{"compound": "Pca2_1 ZrO₂ (010) slab in vacuum (6 cation layers)", "system": "polar axis c, 2×1 cell, bare, doped with 2 N for O and 1 O vacancy per 54 Å² cell, dopants in the second cation layer", "method": "r2SCAN+rVV10", "remark": "not checked against measurements; the doped film is only metastable; the k-mesh can miss a band edge", "vacuum level on the side nearer the dopants minus the valence band edge energy [eV]": 7.60, "far-side ionization potential (IP) [eV]": 7.86, "dopant-side electron affinity [eV]": 4.08, "electron affinity (EA) at the face farther from the dopants [eV]": 4.34, "calculated band-gap energy (counting any surface states) [eV]": 3.52}
{"compound": "a free-standing (111) film of 6 cation layers cut from polar orthorhombic (Pca21) Hf0.5Zr0.5O2", "system": "polar axis c, Hf and Zr in alternate planes, with 1 × (OH⁻ added on the positive face and H⁺ added on the negative face), doped with 2 La for Hf and 1 O vacancy per 45 Å² cell, dopants in the middle layers", "method": "one-shot HSE06 on r2SCAN+rVV10 orbitals and geometries", "remark": "not checked against measurements; the doped film is only metastable; sensitive to the arrangement of H; the k-mesh can miss a band edge", "ionization energy at the positive polar face [eV]": 7.36, "ionisation energy at the polarisation's negative face [eV]": 6.71, "electron affinity of the positive polar surface [eV]": 2.09, "P− surface electron affinity [eV]": 1.45, "calculated band-gap energy (counting any surface states) [eV]": 5.27}
{"compound": "Pca2_1 Hf₀.₅Zr₀.₅O₂ (001) slab in vacuum (6 cation layers)", "system": "slab with 4 H₂O taken up per side in a 26 Å² cell, c as the polar axis, Hf planes alternating with Zr planes, positive/negative faces defined as cut", "method": "r2SCAN+rVV10", "remark": "not checked against measurements; the film left that phase as it relaxed, and what it became depends on the search; some molecules are loosely bound and turn easily; sensitive to the arrangement of H; the k-mesh can miss a band edge", "ionisation energy at the polarisation's negative face [eV]": 6.77, "P− surface electron affinity [eV]": 2.58}
{"compound": "free-standing (100)-cut slab of CaF₂-type CeO₂ (Fm-3m) containing 6 cation planes", "system": "HF adsorbed on both faces, 3 per 29 Å² on each", "method": "HSE06 on r2SCAN+rVV10 geometries", "remark": "this method missed its lab check; some molecules are loosely bound and turn easily; sensitive to the arrangement of H; the k-mesh can miss a band edge", "IE from the bulk valence band edge (two-face mean) [eV]": 8.44}
{"compound": "freestanding Hf₀.₅Zr₀.₅O₂ membrane with (101) faces and 6 cation layers, derived from the tetragonal P42/nmc polymorph", "system": "Miller indices for a 3.6 × 3.6 × 5.2 Å cell, alternating Hf and Zr planes, unpassivated, 2 Sc_Hf + 1 V_O per 45 Å² cell, dopants in the surface cation layer", "method": "r2SCAN+rVV10", "remark": "not checked against measurements; the doped film is only metastable; the k-mesh can miss a band edge", "vacuum level on the side nearer the dopants minus the valence band edge energy [eV]": 6.66, "far-side ionization potential (IP) [eV]": 6.90, "dopant-side electron affinity [eV]": 2.52, "electron affinity (EA) at the face farther from the dopants [eV]": 2.76, "calculated band-gap energy (counting any surface states) [eV]": 4.14}
{"compound": "freestanding ZrO₂ membrane with (101) faces and 6 cation layers, derived from the tetragonal P42/nmc polymorph", "system": "Ga in the cation layer nearest the surface, 2 Ga-for-Zr substitution and 1 missing O per 45 Å² cell, nothing adsorbed, axes of the 3.6 × 3.6 × 5.2 Å cell", "method": "one-shot HSE06 on r2SCAN+rVV10 orbitals and geometries", "remark": "not checked against measurements; the k-mesh can miss a band edge", "vacuum level on the side nearer the dopants minus the valence band edge energy [eV]": 8.04, "far-side ionization potential (IP) [eV]": 7.90, "dopant-side electron affinity [eV]": 2.88, "electron affinity (EA) at the face farther from the dopants [eV]": 2.74, "calculated band-gap energy (counting any surface states) [eV]": 5.16}
{"compound": "9-cation-layer (112̄0) free-standing slab of La₂O₃ in the hexagonal P-3m1 phase", "system": "Miller indices referred to a 3.9 × 3.9 × 6.1 Å cell, clean surface", "method": "HSE06 on r2SCAN+rVV10 geometries", "remark": "this method missed its lab check; the k-mesh can miss a band edge", "IE from the bulk valence band edge (two-face mean) [eV]": 4.94}
{"compound": "unsupported (110) slab of rutile GeO₂ (space group P42/mnm) containing 6 cation layers", "system": "bare 2×1 supercell of 36 Å² with 1 Hf substituting for Ge, dopants in cation layer 2 from the surface", "method": "r2SCAN+rVV10", "remark": "not checked against measurements; the k-mesh can miss a band edge", "vacuum level on the side nearer the dopants minus the valence band edge energy [eV]": 8.14, "far-side ionization potential (IP) [eV]": 8.21, "dopant-side electron affinity [eV]": 5.97, "electron affinity (EA) at the face farther from the dopants [eV]": 6.04, "calculated band-gap energy (counting any surface states) [eV]": 2.17}